Computed values

Calculations on La substituting for Y in YPd7 [Fm-3m] (1 in 4) with DFT-PBEsol yield a DOS near E_F (about ±0.4 eV) of 1.072 states/eV per atom.

Calculations on an arsenic dopant on a silicon site in CrB-type YSi (1-in-16 replacement) with DFT (LDA) yield a DOS near E_F (about ±0.4 eV) of 0.539 states/eV per atom.

With DFT-r2SCAN, we obtain for a copper dopant on a cobalt site (site 4 of 4) in Nb3MoCo8 [P3m1] (4.17% Cu substitution) a DOS near E_F (about ±0.4 eV) of 1.059 states/eV per atom, a near-E_F spin polarization of -24.75 %, a net μ_spin per cell of 43.44 Bohr magnetons and a largest on-site spin moment of 1.842 Bohr magnetons.

With DFT-r2SCAN, we obtain for a neutral chromium-on-zirconium antisite (site 1 of 4) in Zr7CrN8 [R-3m] (simulation box of 48 atoms) a DOS near E_F (about ±0.4 eV) of 0.322 states/eV per atom, a near-E_F spin polarization of -3.40 %, a net μ_spin per cell of 9.504 Bohr magnetons and a largest on-site spin moment of 2.485 Bohr magnetons.

With DFT-r2SCAN, we obtain for In substituting for Ge (next to 1 Ge and 3 Si) in SnGeSi4 [P3m1] (1 in 6) a DOS near E_F (about ±0.4 eV) of 0.085 states/eV per atom.

Calculations on a bismuth dopant on an antimony site in Hf10VSnSb4 [C2] (1-in-8 replacement) with DFT-r2SCAN yield a DOS near E_F (about ±0.4 eV) of 0.726 states/eV per atom.

With HSEsol, we obtain for a gallium dopant on a silicon site in LaRhSi [P213] (1-in-8 replacement) a DOS near E_F (about ±0.4 eV) of 0.400 states/eV per atom.

With r2SCAN+SOC, we obtain for the neutral indium vacancy in Ti3Ir4In [P4/mmm] (simulation box of 32 atoms) a DOS near E_F (about ±0.4 eV) of 0.554 states/eV per atom.

Calculations on NbPt2 [Immm] with DFT (LDA) yield a DOS near E_F (about ±0.4 eV) of 0.564 states/eV per atom.

With DFT-r2SCAN, we obtain for As substituting for Sn in RhSn2 [I4/mcm] (25% As) a DOS near E_F (about ±0.4 eV) of 0.421 states/eV per atom.

Calculations on a neutral Ag vacancy in Mg3La4Ag [P4/mmm] (32-atom cell) with optPBE-vdW yield a DOS near E_F (about ±0.4 eV) of 1.143 states/eV per atom.

With OFR2, we obtain for an oxygen dopant on a fluorine site in SrCaF2 [R-3m] (6.25% O substitution) (remark: doubtful: the average over energy may be far from the value at the Fermi level itself, and can even change the other way) a DOS near E_F (about ±0.4 eV) of 0.283 states/eV per atom.

With DFT-r2SCAN, we obtain for a neutral O vacancy (site 4 of 4) in NbWTi2O8 [Cmm2] (24-atom cell) a DOS near E_F (about ±0.4 eV) of 0.382 states/eV per atom.

Calculations on PtAgBi2O6 [R3] with DFT (LDA) yield a DOS near E_F (about ±0.4 eV) of 0.314 states/eV per atom.

With DFT-r2SCAN, we obtain for a germanium dopant on a copper site (site 1 of 2) in 2H Cu3Al martensite (1-in-24 replacement) a DOS near E_F (about ±0.4 eV) of 0.275 states/eV per atom.

Calculations on Mg3PtPd2 [P4/mmm] with DFT (LDA) yield a DOS near E_F (about ±0.4 eV) of 0.283 states/eV per atom.